Calculated properties

MgAt2 (I-42d)
functional: DFT-PBEsol
calculated bandgap energy: 2.29 eV